Computed values

DFT (PBEsol) predicts that the band of the antisymmetric Mo-F stretch of F bonded to Mo (mixed with the wag of NH2 bonded to Si; motion of the slab's own bonds; 5 modes per cell) at the reacting site before the step N-MoF5* + NH3 → N-MoF4(NH2)* + HF (earlier: MoF6 binds at N-H and loses F as HF; one surface proton had also moved) on NH₂/NH-terminated β-Si₃N₄(0001) (6.0 NH₂ nm⁻², 6.0 NH nm⁻²) (1.5 nm² cell) (remark: not checked against measurements; less sure, as it couples to atoms that were held) has an out-of-plane IR intensity per cell of 49 km/mol.